Compound; Symmetry; Case; Functional; Lattice thermal conductivity κ_L of an individual 100 nm crystallite along the a axis [W/(m K)]; Lattice thermal conductivity along the b axis within a single 100 nm grain [W/(m K)]; Grain-interior phonon thermal conductivity parallel to c at 100 nm grain size [W/(m K)]
Sr4Zr4O11; Pm; at 300 K; DFT (r2SCAN); 2.3; 1.8; 2.3
MoPO4; Cmcm; 600 K; r²SCAN+U; 9.2; 5.2; 7.3